Simulation summary

GGA-PBE run on AgPd2FeO4 (space group C2/m) (remark: doubtful: it includes the strain energy of another functional's geometry) finished: heat of formation = -0.6 eV per atom
GGA-PBE run on Ca3PF3 (space group Pm-3m) finished: heat of formation = -2.7 eV per atom
GGA-PBEsol run on antiperovskite Sr3SnO finished: heat of formation = -1.6 eV per atom
GGA-PBEsol run on rutile TiO2 finished: heat of formation = -3.1 eV per atom; vs measured: formation enthalpy = -945 kJ/mol (rutile, 298.15 K)
MACE-MPA-0+D3(BJ) (machine-learned potential) run on TiSi3O8 (space group P-6m2), P-6m2 order with 50% unlike pairs finished: heat of formation = -2.9 eV per atom
PET-OMat-S (machine-learned potential) run on MoAg (space group Cmmm) finished: heat of formation = 0.5 eV per atom
PBE+D3(BJ) run on Bi7AsS4 (space group P3m1) finished: heat of formation = -0.2 eV per atom
GGA-PBE run on HfGeSi2O8 (space group P3m1) finished: heat of formation = -2.6 eV per atom
GGA-PBE run on SrBaTi2O6 (space group Fm-3m) finished: heat of formation = -3.1 eV per atom
LAK run on HfPd2NiSi4 (space group Pm) (remark: doubtful: it includes the strain energy of another functional's geometry) finished: heat of formation = -0.2 eV per atom
GGA-PBE run on La2Mn2N3Cl3 (space group P-6m2) finished: heat of formation = -0.9 eV per atom
SevenNet-0 (machine-learned potential) run on FeCl2 (space group Pnn2) (remark: doubtful: it relaxed to a cell whose proportions differ from the given one's by over 8%) finished: heat of formation = -0.7 eV per atom; vs measured: FeCl2 (lawrencite, R-3m): formation enthalpy = -341.8 kJ/mol, or -1.181 eV/atom (298 K)
GGA-PBE run on Ni2CuIn (space group Amm2) (remark: doubtful: it includes the strain energy of another functional's geometry) finished: heat of formation = 0.0 eV per atom
revTPSS run on In4Ga2N3As3 (space group Cm) (remark: doubtful: it includes the strain energy of another functional's geometry) finished: heat of formation = 0.0 eV per atom
LDA run on MoP (space group Fm-3m) (remark: doubtful: it includes the strain energy of another functional's geometry) finished: heat of formation = -0.1 eV per atom
r²SCAN run on SrAl2ZrO6 (space group I-42m) finished: heat of formation = -3.3 eV per atom
SCAN run on Nb2W3C2N3 (space group P-6m2) (remark: doubtful: it includes the strain energy of another functional's geometry) finished: heat of formation = -0.5 eV per atom
AM05 run on InGa4P3As2 (space group R3m) finished: heat of formation = -0.3 eV per atom
PET-OMat-S (machine-learned potential) run on Sc2AlGa3N6 (space group P2/m) finished: heat of formation = -0.8 eV per atom
PW91 run on Ta2TiIrO8 (space group Imm2) (remark: doubtful: it includes the strain energy of another functional's geometry) finished: heat of formation = -2.4 eV per atom
WC run on ScInN2 (space group I41/amd) (remark: doubtful: it includes the strain energy of another functional's geometry) finished: heat of formation = -1.1 eV per atom
GGA-PBE run on Zr3CN2 (space group C2/m), C2/m order with 50% unlike pairs finished: heat of formation = -1.5 eV per atom
GGA-PBE run on hexagonal GeO2 (remark: doubtful: it includes the strain energy of another functional's geometry) finished: heat of formation = -1.6 eV per atom; vs measured: formation enthalpy = -551 kJ/mol (hexagonal, 298 K)
GGA-PBE run on TiSi2-type TiGe2 finished: heat of formation = -0.4 eV per atom
AM05 run on TaNbCN (space group R3m) (remark: doubtful: it includes the strain energy of another functional's geometry) finished: heat of formation = -0.9 eV per atom
PBE+U run on Fe2MnAs2O10 (space group Fddd) finished: heat of formation = -1.5 eV per atom
r²SCAN run on Cr2In (space group I4/mmm) finished: heat of formation = 0.4 eV per atom
SevenNet-l3i5 (machine-learned potential) run on Zn2SSe (space group R3m) finished: heat of formation = -0.8 eV per atom
PBE+U run on GdZn3As3 (space group Pnma) finished: heat of formation = -0.5 eV per atom
PBE+U run on Eu5Ga2Al3Sn (space group P-6m2) finished: heat of formation = -0.5 eV per atom
PET-OMat-S (machine-learned potential) run on Ta2Nb3P5 (space group C2/m) finished: heat of formation = -0.5 eV per atom
PBE+U run on Mn3SnSeO8 (space group Fdd2) finished: heat of formation = -1.5 eV per atom